Computed values

A vacancy of O next to a vacancy of O in monoclinic HfO2 (P21/c) (on the O site with 4 Hf neighbours at a mean 2.20 Å and the O site with 4 Hf neighbours at a mean 2.20 Å, net spin 0 μB at charge -2 and 1 μB at charge -3) was studied in DD-r2SCAN (remark: the spin is unsure; a lower electronic state was found), where its trap level E<sub>t</sub> − E<sub>v</sub> (2-/3-) equals 6.12 eV and its trap depth E<sub>c</sub> − E<sub>t</sub> (2-/3-) equals 0.46 eV.